Simulation summary

According to LDA, a film with its surfaces parallel to the (10-10) planes of molybdenum monophosphide (~8 Å thick, outermost P replaced by As) has an electron work function of 4.91 eV. At the PBE level, the (110) surface of NbAs2 (C2/m) (6.2 Å film) shows an electron work function of 5.02 eV. According to PBE, the (010) surface of titanium monosilicide (Cmmm) (d_slab = 8.2 Å) has an electron work function of 3.58 eV. According to PBE, the (001) surface of FeTi₂S₄ (C2/m) (d_slab = 10.0 Å) (remark: doubtful) has an electron work function of 4.81 eV. At the PBEsol level, a neutral Nb vacancy in a sheet of NbSe2 (under +2.4% of biaxial strain in its plane, 36-atom cell) shows an electron work function of 5.63 eV. According to r2SCAN+rVV10, the (111) surface of L12 Fe₃Pd (Pm-3m) (d_slab = 8.5 Å) has an electron work function of 4.92 eV. According to PBE, the (010) surface of Ti2AlSi3 (Amm2) (5.4 Å film) has an electron work function of 4.37 eV. According to BLYP, the (100) surface of ZrTi4N5 (C2/m) (4.4 Å film) has an electron work function of 3.46 eV. According to LDA, a freestanding sheet of SnCuO₂ (P4mm) (1L) has an electron work function of 5.50 eV. At the PBE level, the (110) surface of Heusler MnCo2Si (Fm-3m) (7.8 Å film) shows an electron work function of 4.79 eV. At the PBE level, the (100) surface of Ni2InSb (Pmn21) (7.6 Å film) shows an electron work function of 4.36 eV. According to PBE, the (110) surface of nickel (Fm-3m) (d_slab = 9.9 Å) has an electron work function of 4.46 eV. In experiments on it, the work function is 5.04 eV (fcc, single crystal, (110) face, photoemission). According to PBE, the (001) surface of rock-salt lanthanum monoantimonide (Fm-3m) (d_slab = 19.6 Å) has an electron work function of 3.85 eV. According to PBE, a (100) film of Mn2As (about 7 Å thick, with Cu for the outermost Mn) has an electron work function of 4.34 eV. According to PBEsol+SOC, the (11-20) surface of SrAlGe (P-6m2) (d_slab = 8.6 Å) has an electron work function of 3.72 eV. According to vdW-DF-C09, a freestanding sheet of VOClBr (Imm2) (3 monolayers) (remark: doubtful) has an electron work function of 5.51 eV.